First-principles data

| formula | space group | theory | reflectance dip wavelength [nm] | dip reflectance [%] |
|---|---|---|---|---|
| intermetallic YZrZn | Cmcm | DFT-r2SCAN | 620 | 51 |